Calculated properties

With r2SCAN+rVV10, we obtain for C₁₄H₇ClN₄O₅ [P-1] an electrons per atom (filled shells, C 2p) of 2.6, a band centre from the valence band top (filled shells, C 2p) of -4.78 eV, an electrons per atom (filled shells, H 1s) of 0.6, a band centre from the valence band top (filled shells, H 1s) of -5.80 eV, an electrons per atom (filled shells, O 2p) of 4.4 and a band centre from the valence band top (filled shells, O 2p) of -3.33 eV.

Calculations on Ni₆Ir₂Si [C2/m] with r2SCAN yield an electrons per atom (filled shells, Ni 3d) of 8.8, a band centre from the Fermi level (filled shells, Ni 3d) of -2.17 eV, an electrons per atom (filled shells, Ir 5d) of 8.1, a band centre from the Fermi level (filled shells, Ir 5d) of -3.61 eV, an electrons per atom (filled shells, Si 3p) of 2.9 and a band centre from the Fermi level (filled shells, Si 3p) of -5.43 eV.

Calculations on C₇H₁₃IO₅ [C2] with r2SCAN+rVV10 yield an electrons per atom (filled shells, C 2p) of 2.7, a band centre from the valence band top (filled shells, C 2p) of -5.17 eV, an electrons per atom (filled shells, H 1s) of 0.6, a band centre from the valence band top (filled shells, H 1s) of -5.77 eV, an electrons per atom (filled shells, O 2p) of 4.7 and a band centre from the valence band top (filled shells, O 2p) of -3.95 eV.

With r2SCAN, we obtain for SrRhIrSn2 [P4/nmm] an electrons per atom (filled shells, Rh 4d) of 8.6, a band centre from the Fermi level (filled shells, Rh 4d) of -2.35 eV, an electrons per atom (filled shells, Ir 5d) of 8.3, a band centre from the Fermi level (filled shells, Ir 5d) of -2.57 eV, an electrons per atom (filled shells, Sn 5s) of 1.4 and a band centre from the Fermi level (filled shells, Sn 5s) of -7.92 eV.

Calculations on C₁₆H₁₄N₂O₁₀ [P-1] with r2SCAN+rVV10 yield an electrons per atom (filled shells, N 2p) of 3.2 and a band centre from the valence band top (filled shells, N 2p) of -4.09 eV.

With r2SCAN, we obtain for Ti2Nb4Ga3C3 [C2/c] an electrons per atom (filled shells, Ga 4p) of 2.2, a band centre from the Fermi level (filled shells, Ga 4p) of -2.90 eV, an electrons per atom (filled shells, C 2p) of 3.2 and a band centre from the Fermi level (filled shells, C 2p) of -4.41 eV.

Calculations on WMnIr₂ [P4/mmm] with r2SCAN yield an electrons per atom (filled shells, W 5d) of 4.9, a band centre from the Fermi level (filled shells, W 5d) of -3.64 eV, an electrons per atom (filled shells, Mn 3d) of 5.7, a band centre from the Fermi level (filled shells, Mn 3d) of -2.61 eV, an electrons per atom (filled shells, Ir 5d) of 7.9 and a band centre from the Fermi level (filled shells, Ir 5d) of -3.83 eV.

With r2SCAN+rVV10, we obtain for Sm₂Te₅ [Cmcm] an electrons per atom (filled shells, Sm 5d) of 2.1, an electrons per atom (filled shells, Te 5s) of 1.8, a band centre from the Fermi level (filled shells, Te 5s) of -11.33 eV, an electrons per atom (filled shells, Te 5p) of 4.3 and a band centre from the Fermi level (filled shells, Te 5p) of -2.96 eV.

With r2SCAN, we obtain for Rb₂KCdF₆ [P2₁/c] an electrons per atom (filled shells, Rb 4p) of 6.0, a band centre from the Fermi level (filled shells, Rb 4p) of -7.65 eV, an electrons per atom (filled shells, K 3p) of 6.0, a band centre from the Fermi level (filled shells, K 3p) of -9.96 eV, an electrons per atom (filled shells, Cd 4d) of 9.7 and a band centre from the Fermi level (filled shells, Cd 4d) of -5.70 eV.

Calculations on IrCuGa₄ [I4₁/amd] with r2SCAN yield an electrons per atom (filled shells, Ga 4p) of 2.0 and a band centre from the Fermi level (filled shells, Ga 4p) of -3.89 eV.

Calculations on Ba₂Pd₅As₃ [Ibam] with r2SCAN yield an electrons per atom (filled shells, As 4p) of 3.8 and a band centre from the Fermi level (filled shells, As 4p) of -3.43 eV.

With r2SCAN+rVV10, we obtain for Ba₂MnS₃ [Cmcm] an electrons per atom (filled shells, Ba 5p) of 6.0, a band centre from the valence band top (filled shells, Ba 5p) of -12.26 eV, an electrons per atom (filled shells, Mn 3d) of 5.4, a band centre from the valence band top (filled shells, Mn 3d) of -2.37 eV, an electrons per atom (filled shells, S 3p) of 5.3 and a band centre from the valence band top (filled shells, S 3p) of -1.90 eV.

With r2SCAN, we obtain for TlRu2(P2O7)2 [P-1] an electrons per atom (filled shells, Tl 6s) of 1.9, a band centre from the valence band top (filled shells, Tl 6s) of -3.33 eV, an electrons per atom (filled shells, Tl 6p) of 0.4, a band centre from the valence band top (filled shells, Tl 6p) of -5.21 eV, an electrons per atom (filled shells, Ru 4d) of 6.0 and a band centre from the valence band top (filled shells, Ru 4d) of -3.17 eV.

Calculations on KV5Se8 [Cm] with r2SCAN yield an electrons per atom (filled shells, K 3p) of 6.0, a band centre from the valence band top (filled shells, K 3p) of -14.60 eV, an electrons per atom (filled shells, V 3d) of 3.7, a band centre from the valence band top (filled shells, V 3d) of -1.88 eV, an electrons per atom (filled shells, Se 4p) of 4.7 and a band centre from the valence band top (filled shells, Se 4p) of -3.22 eV.

With r2SCAN+rVV10, we obtain for CaYAsSe [R3m] an electrons per atom (filled shells, Y 4d) of 1.9, an electrons per atom (filled shells, As 4s) of 1.6, a band centre from the valence band top (filled shells, As 4s) of -9.64 eV, an electrons per atom (filled shells, As 4p) of 4.4, a band centre from the valence band top (filled shells, As 4p) of -1.42 eV and an electrons per atom (filled shells, Se 4p) of 5.0.

With r2SCAN, we obtain for Pb(N₃)Br [Pnma] an electrons per atom (filled shells, Pb 6s) of 2.0, a band centre from the valence band top (filled shells, Pb 6s) of -6.51 eV, an electrons per atom (filled shells, Pb 6p) of 1.1, a band centre from the valence band top (filled shells, Pb 6p) of -3.39 eV, an electrons per atom (filled shells, N 2p) of 3.2 and a band centre from the valence band top (filled shells, N 2p) of -4.76 eV.

Calculations on C₁₃H₈ClF₂NO [P-1] with r2SCAN+rVV10 yield an electrons per atom (filled shells, C 2p) of 2.7, a band centre from the valence band top (filled shells, C 2p) of -5.30 eV, an electrons per atom (filled shells, H 1s) of 0.7, a band centre from the valence band top (filled shells, H 1s) of -6.46 eV, an electrons per atom (filled shells, O 2p) of 4.7 and a band centre from the valence band top (filled shells, O 2p) of -3.52 eV.

With r2SCAN, we obtain for Na₂TlInS₄ [P2/m] an electrons per atom (filled shells, Tl 6s) of 1.1, a band centre from the valence band top (filled shells, Tl 6s) of -5.82 eV, an electrons per atom (filled shells, Tl 6p) of 1.5, an electrons per atom (filled shells, In 5s) of 0.9, a band centre from the valence band top (filled shells, In 5s) of -5.43 eV and an electrons per atom (filled shells, In 5p) of 1.5.

Calculations on SrAg₂SnSe₄ [I222] with r2SCAN+rVV10 yield an electrons per atom (filled shells, Ag 4d) of 9.8, a band centre from the valence band top (filled shells, Ag 4d) of -4.58 eV, an electrons per atom (filled shells, Sn 5s) of 1.3, a band centre from the valence band top (filled shells, Sn 5s) of -9.50 eV, an electrons per atom (filled shells, Sn 5p) of 2.1 and an electrons per atom (filled shells, Se 4p) of 4.8.

Calculations on Cd₂AsBr [I-42d] with r2SCAN+rVV10 yield an electrons per atom (filled shells, Cd 4d) of 10, a band centre from the valence band top (filled shells, Cd 4d) of -7.99 eV, an electrons per atom (filled shells, As 4s) of 1.8, a band centre from the valence band top (filled shells, As 4s) of -9.85 eV, an electrons per atom (filled shells, As 4p) of 4.6 and a band centre from the valence band top (filled shells, As 4p) of -1.28 eV.

Calculations on C16H32N4O8S2 [P-1] with r2SCAN+rVV10 yield an electrons per atom (filled shells, N 2p) of 4.1, a band centre from the valence band top (filled shells, N 2p) of -5.42 eV, an electrons per atom (filled shells, S 3p) of 1.5 and a band centre from the valence band top (filled shells, S 3p) of -6.62 eV.

With r2SCAN, we obtain for MnPt₆Au [P4/mmm] an electrons per atom (filled shells, Mn 3d) of 5.5, a band centre from the Fermi level (filled shells, Mn 3d) of -2.88 eV, an electrons per atom (filled shells, Pt 5d) of 9.0, a band centre from the Fermi level (filled shells, Pt 5d) of -3.27 eV, an electrons per atom (filled shells, Au 5d) of 9.7 and a band centre from the Fermi level (filled shells, Au 5d) of -4.43 eV.

With r2SCAN, we obtain for Sc₅Au₄Al [P4/mmm] an electrons per atom (filled shells, Sc 3d) of 1.9, a band centre from the Fermi level (filled shells, Sc 3d) of -2.33 eV, an electrons per atom (filled shells, Au 5d) of 9.6, a band centre from the Fermi level (filled shells, Au 5d) of -5.22 eV, an electrons per atom (filled shells, Al 3p) of 2.6 and a band centre from the Fermi level (filled shells, Al 3p) of -2.58 eV.

Calculations on CsRbHBr₃ [Cmcm] with r2SCAN+rVV10 yield an electrons per atom (filled shells, Br 4p) of 5.6 and a band centre from the valence band top (filled shells, Br 4p) of -1.01 eV.

With r2SCAN, we obtain for RhPdZn2 [P4/mmm] an electrons per atom (filled shells, Rh 4d) of 8.8, a band centre from the Fermi level (filled shells, Rh 4d) of -1.91 eV, an electrons per atom (filled shells, Pd 4d) of 9.6, a band centre from the Fermi level (filled shells, Pd 4d) of -3.03 eV, an electrons per atom (filled shells, Zn 3d) of 10 and a band centre from the Fermi level (filled shells, Zn 3d) of -6.96 eV.

With r2SCAN, we obtain for Sc₂Rh₁₂Si₇ [P-3] an electrons per atom (filled shells, Sc 3d) of 1.7, a band centre from the Fermi level (filled shells, Sc 3d) of -2.29 eV, an electrons per atom (filled shells, Rh 4d) of 8.4, a band centre from the Fermi level (filled shells, Rh 4d) of -2.99 eV, an electrons per atom (filled shells, Si 3p) of 2.7 and a band centre from the Fermi level (filled shells, Si 3p) of -4.23 eV.

With r2SCAN+rVV10, we obtain for RbMnUSe₃ [Cmcm] an electrons per atom (filled shells, Rb 4p) of 6.0, a band centre from the Fermi level (filled shells, Rb 4p) of -12.08 eV, an electrons per atom (filled shells, Mn 3d) of 5.4, a band centre from the Fermi level (filled shells, Mn 3d) of -3.65 eV, an electrons per atom (filled shells, U 6d) of 2.3 and an electrons per atom (filled shells, U 5f) of 3.1.

With r2SCAN, we obtain for SrPd₃Ga₉ [C2/m] an electrons per atom (filled shells, Pd 4d) of 9.3, a band centre from the Fermi level (filled shells, Pd 4d) of -3.78 eV, an electrons per atom (filled shells, Ga 4s) of 1.1, a band centre from the Fermi level (filled shells, Ga 4s) of -6.38 eV, an electrons per atom (filled shells, Ga 4p) of 2.1 and a band centre from the Fermi level (filled shells, Ga 4p) of -4.08 eV.

With r2SCAN, we obtain for Y8Pt3Se4S [R-3m] an electrons per atom (filled shells, S 3p) of 4.7 and a band centre from the Fermi level (filled shells, S 3p) of -4.90 eV.

Calculations on CuPO₃ [R-3] with r2SCAN yield an electrons per atom (filled shells, Cu 3d) of 9.7, a band centre from the valence band top (filled shells, Cu 3d) of -1.05 eV, an electrons per atom (filled shells, P 3p) of 0.9, a band centre from the valence band top (filled shells, P 3p) of -7.81 eV, an electrons per atom (filled shells, O 2p) of 4.8 and a band centre from the valence band top (filled shells, O 2p) of -5.80 eV.

With r2SCAN, we obtain for LaYO₂(O₂) [Cm] an electrons per atom (filled shells, O 2p) of 4.6 and a band centre from the valence band top (filled shells, O 2p) of -2.17 eV.

Calculations on Na₂PaSb₂Se₆ [C2/m] with r2SCAN+rVV10 yield an electrons per atom (filled shells, Se 4p) of 4.6 and a band centre from the valence band top (filled shells, Se 4p) of -3.25 eV.